Nb$_5$Te$_8$ in C2/m
functional: r²SCAN+rVV10
DOS at E$_F$: 0.34 per eV per atom

SrCuZnAl in R3m
functional: r2SCAN
DOS at E$_F$: 0.39 per eV per atom

Sr$_2$GaTeSe$_5$ in Cmc2$_1$
functional: r²SCAN+rVV10
DOS at E$_F$: 0.074 per eV per atom

YPtGa$_3$ in I4mm
functional: r2SCAN
DOS at E$_F$: 0.38 per eV per atom

CaPt5Sn2 in Immm
functional: r2SCAN
DOS at E$_F$: 0.35 per eV per atom

Ta$_7$(P$_2$O$_7$)$_8$ in P-1
functional: r2SCAN
DOS at E$_F$: 0.092 per eV per atom

Ag$_4$GaAl in P-1
functional: r2SCAN
DOS at E$_F$: 0.25 per eV per atom

GdNiAl$_4$Ge$_2$ in R-3m
functional: r2SCAN
DOS at E$_F$: 0.17 per eV per atom

Zr$_3$Se in Pnma
functional: r2SCAN
DOS at E$_F$: 0.61 per eV per atom

TaRhPd in I4mm
functional: r2SCAN
DOS at E$_F$: 0.53 per eV per atom

Pt$_5$AgGe in P4/mmm
functional: r2SCAN
DOS at E$_F$: 0.67 per eV per atom

Fe$_3$Ni$_2$ in P4/mmm
functional: r2SCAN
DOS at E$_F$: 0.67 per eV per atom

LaCoSn$_3$ in Cmmm
functional: r2SCAN
DOS at E$_F$: 0.50 per eV per atom

Mn$_{23}$B$_2$C$_4$ in Imm2
functional: r2SCAN
DOS at E$_F$: 0.60 per eV per atom

ScPt$_2$In$_7$ in I4/mmm
functional: r2SCAN
DOS at E$_F$: 0.29 per eV per atom

NbCuGeSi in P4/nmm
functional: r2SCAN
DOS at E$_F$: 0.20 per eV per atom